| Crystal | Space group | System | Method | Remark | Result | experimental value |
|---|---|---|---|---|---|---|
| Al<sub>2</sub>TaC<sub>2</sub> | C2/c | - | TASK | - | density of states within about 0.4 eV of the Fermi level 0.223 states/eV per atom | - |
| BaNi<sub>4</sub>O<sub>8</sub> | R-3m | - | PBEsol+DMFT | - | largest lasting moment of a d shell in the paramagnet 1.728 μB; largest instantaneous moment of a d shell 1.809 μB | - |
| MoWN<sub>4</sub> | P-6m2 | +1% biaxial strain in the (11-20) plane | DFT-PBEsol | - | hole mass (harmonic mean over directions) 0.421 m_e; energy relative to the unstrained cell 4.883 meV/atom; mean in-plane stress, positive in tension 8.505 GPa | - |
| YNiCu | Pmma | - | SevenNet-0 (machine-learned potential) | doubtful: it relaxed to a cell whose proportions differ from the given one's by over 8%; without LO-TO splitting | top optical phonon 208 cm⁻¹ | - |
| MnPt<sub>3</sub>O<sub>8</sub> | R-3m | - | HSE06+BSE | - | binding energy of the lowest direct exciton 0.529 eV; energy of the lowest bright exciton 2.223 eV | - |
| C<sub>24</sub>H<sub>15</sub>F<sub>6</sub>O<sub>8</sub>PS<sub>8</sub> | P-1 | - | SevenNet-l3i5+D3(BJ) (machine-learned potential) | - | volume 11.3 Å³ per atom | - |
| B2 IrAl | - | - | DFT-PBEsol | - | volume 13.4 Å³ per atom | - |
| Sn<sub>2</sub>Pb<sub>3</sub>Si<sub>3</sub> | Amm2 | - | DFT (r2SCAN) | - | volume 31.2 Å³ per atom | - |
| Y2Sc2O | P4/mmm | at 8 GPa | WC | - | density of states within about 0.2 eV of the Fermi level 0.973 states/eV per atom | - |
| SnTiBr<sub>6</sub> | Fm-3m | - | SevenNet-0 (machine-learned potential) | - | lowest optical phonon at the zone centre (negative if imaginary) -57.26 cm⁻¹ | - |
| TiSn<sub>2</sub>S<sub>6</sub> | R-3 | - | rVV10 | - | elastic constant C33 32.56 GPa; elastic constant C44 9.47 GPa; Poisson's ratio (Hill average) 0.285 | - |
| 1T-NbS<sub>2</sub> | - | - | rVV10 | - | energy of formation -1.15 eV per atom | NbS2 (phase not stated): formation enthalpy = -356 kJ/mol (298.15 K) |
| C<sub>7</sub>H<sub>8</sub>S | P2<sub>1</sub> | - | rMS-RPBEl | - | hole mass (harmonic mean over directions) 6.660 m_e | - |
| Pt<sub>5</sub>Ag | Cmmm | - | SevenNet-l3i5 (machine-learned potential) | - | lowest optical phonon at the zone centre (negative if imaginary) 83.15 cm⁻¹ | - |
| Li2HgSiS3Se | Cm | - | DFT (LDA) | doubtful | hole mass (harmonic mean over directions) 1.375 m_e | - |
| Ni6SiGe | P4/mmm | P4/mmm order with 33% unlike pairs | DFT-PBEsol | - | volume 10.7 Å³ per atom | - |